compound & system & method & remark & distance from the emptied site to the nearest W (after relaxation) [Å] & distance from the emptied site to the nearest Sc (after relaxation) [Å] & distance from the emptied site to the nearest N (after relaxation) [Å] & distance from the emptied site to the nearest Al (after relaxation) [Å] & distance from the moved N to the nearest W (after relaxation) [Å] \\
\hline
wurtzite-phase Al0.67Sc0.33N(0001) layer between two tungsten (110) contacts held at the same potential & 8 cation planes thick, ordered alloy with zigzag chains of the rarer cation, bcc W strained to fit the film, abrupt single-domain model, polarized from bottom to top, with one N moved from the film's outermost layer into the electrode at the bottom interface, one per 83 Å², neutral cell & r2SCAN+rVV10 & not checked against measurements & 2.20 & 1.80 & 2.68 & 1.71 & 2.00 \\